a single Mo adatom on Cu(111) with Ni in a quarter of its top layer | transition-state theory on r2SCAN+rVV10 (remark: not checked against measurements; the added element's arrangement is assumed) | single-path hopping rate in the most favourable direction at 25 °C 470000 s⁻¹ | single-path hopping rate in the most favourable direction at 100 °C 9.1e+06 s⁻¹ | single-path hopping rate in the most favourable direction at 250 °C 2.7e+08 s⁻¹ | single-path hopping rate in the most favourable direction at 400 °C 1.8e+09 s⁻¹
Mo adatom on pseudomorphic 2 ML Au/Ru(0001) | transition-state theory on r2SCAN+rVV10 (remark: not checked against measurements; the added element's arrangement is assumed; the prefactor is assumed, and may be tenfold off) | single-path hopping rate in the most favourable direction at 25 °C 9.8e+07 s⁻¹ | single-path hopping rate in the most favourable direction at 100 °C 1.1e+09 s⁻¹ | single-path hopping rate in the most favourable direction at 250 °C 2e+10 s⁻¹ | single-path hopping rate in the most favourable direction at 400 °C 1e+11 s⁻¹